crystal  case  theory  remark  result
bare (0001) face of ruthenium  reaction Ru(tmm)(CO)3 → C7H5O3Ru* + H* (by C-H scission; Ru(tmm)(CO)3 = tricarbonyl(trimethylenemethane)ruthenium) at a full inhibitor layer of (3-aminopropyl)triethoxysilane (bound by APTES → SiC9H22NO3* + ½ H2; 1.3 per nm²), 1.57 nm² slab cell, gas phase at 10 Pa  transition-state theory on optB88-vdW//r²SCAN+rVV10  not checked against measurements; assumes that the H is carried off; with estimated vibrations  log10 of the net rate per site in s⁻¹ at 150 °C, ignoring competing reactions 0.1; log10 of the net rate per site in s⁻¹ at 250 °C, ignoring competing reactions -0.2; log10 of the net rate per site in s⁻¹ at 350 °C, ignoring competing reactions -0.3
amorphous HfO2 with 6.7 OH per nm²  reaction O-H* + HfCp(NMe2)3 → O-Hf(C5H5)(NMe2)2* + HNMe2 (HfCp(NMe2)3 = (cyclopentadienyl)tris(dimethylamido)hafnium) at a full inhibitor layer of 1,2,4-triazole (bound by triazole + OH* → C2H2N3* + H2O; 4.2 per nm²), less one molecule per cell,, 1.19 nm² cell, gas at 10 Pa  transition-state theory on HSE06-D3(BJ)//r²SCAN+rVV10  not checked against measurements; a surface atom is drawn up, over an unknown barrier; from a constrained structure, not a true saddle; one patch of a glass that a learned potential made; the top may be a constrained point on the way into the layer; with estimated vibrations  log10 of the net rate per site in s⁻¹ at 150 °C, ignoring competing reactions -9.9; log10 of the net rate per site in s⁻¹ at 250 °C, ignoring competing reactions -9.2; log10 of the net rate per site in s⁻¹ at 350 °C, ignoring competing reactions -8.7
bare (111) face of copper  reaction Ru(tmm)(CO)3 → Ru(tmm)(CO)2* + CO* (Ru(tmm)(CO)3 = tricarbonyl(trimethylenemethane)ruthenium) at a full inhibitor layer of methanesulfonic acid (bound by MeSO3H → CH3SO3* + ½ H2; 5.4 per nm²), less one molecule per cell,, 1.48 nm² slab cell, gas phase at 10 Pa  transition-state theory on r²SCAN+rVV10  not checked against measurements; from a constrained structure, not a true saddle; the inhibitors move aside, over an unknown barrier; the product can fall back, so it assumes a further step that takes 1 s; the reference layer relaxed to a lower form; with estimated vibrations  log10 of the net rate per site in s⁻¹ at 150 °C, ignoring competing reactions -17.2
bare (110) face of tungsten  reaction [C4H9S]* + ZrCl4 → Cl* + [C4H9S]ZrCl3 at a full inhibitor layer of butanethiol (bound by BuSH → C4H9S* + ½ H2; 6.1 per nm²), 1.48 nm² slab cell, gas phase at 10 Pa  transition-state theory on r²SCAN+rVV10  not checked against measurements; from a constrained structure, not a true saddle; the final products' energy is unknown; the top may be a constrained point on the way into the layer; with estimated vibrations  log10 of the net rate per site in s⁻¹ at 150 °C, ignoring competing reactions -41.6; log10 of the net rate per site in s⁻¹ at 250 °C, ignoring competing reactions -33.7; log10 of the net rate per site in s⁻¹ at 350 °C, ignoring competing reactions -28.3
OH-terminated amorphous SiO$_{2}$ (4.1 OH nm⁻²)  reaction O-H* + GaCl3 → O-GaCl2* + HCl at a full inhibitor layer of (dimethylamino)trimethylsilane (bound by SiMe3(NMe2) + H* → SiC3H9* + C2H7N; 2.8 per nm²), 1.45 nm² slab cell, gas phase at 10 Pa  transition-state theory on rev-vdW-DF2//r²SCAN+rVV10  not checked against measurements; includes a rearrangement of the surface; one patch of a glass that a learned potential made; the slab has a lower form; with estimated vibrations  log10 of the net rate per site in s⁻¹ at 150 °C, ignoring competing reactions -5.6; log10 of the net rate per site in s⁻¹ at 250 °C, ignoring competing reactions -4.8; log10 of the net rate per site in s⁻¹ at 350 °C, ignoring competing reactions -4.1
amorphous Si$_{3}$N$_{4}$ with surface densities of 4.3 NH$_{2}$ and 4.3 NH per nm²  reaction N-H* + Hf(NMe2)4 → N-Hf(NMe2)3* + HNMe2 (Hf(NMe2)4 = tetrakis(dimethylamido)hafnium) at a full inhibitor layer of (3-aminopropyl)triethoxysilane (bound by APTES → SiC9H22NO3* + H*; 1.7 per nm²), less one molecule per cell,, 1.16 nm² slab cell, gas phase at 10 Pa  transition-state theory on rev-vdW-DF2//r²SCAN+rVV10  not checked against measurements; its edge-sharing tetrahedra may be unusually reactive; one patch of a glass that a learned potential made; the slab has a lower form; with estimated vibrations  log10 of the net rate per site in s⁻¹ at 150 °C, ignoring competing reactions -3.1; log10 of the net rate per site in s⁻¹ at 250 °C, ignoring competing reactions -4.1; log10 of the net rate per site in s⁻¹ at 350 °C, ignoring competing reactions -4.7
clean TiN(100) surface  reaction Hf(MeCp)2Me2 → Hf(MeCp)Me2* + MeCp* (Hf(MeCp)2Me2 = dimethylbis(methylcyclopentadienyl)hafnium), 1.78 nm² slab cell, gas phase at 10 Pa  transition-state theory on optB88-vdW//r²SCAN+rVV10  r2SCAN+rVV10 missed its lab check on sticking probabilities; the product can fall back, so it assumes a further step that takes 1 s; with estimated vibrations  log10 of the net rate per site in s⁻¹ at 150 °C, ignoring competing reactions -5.5; log10 of the net rate per site in s⁻¹ at 250 °C, ignoring competing reactions -7.3; log10 of the net rate per site in s⁻¹ at 350 °C, ignoring competing reactions -8.7; log10 of the net rate per site in s⁻¹ at 450 °C, ignoring competing reactions -9.6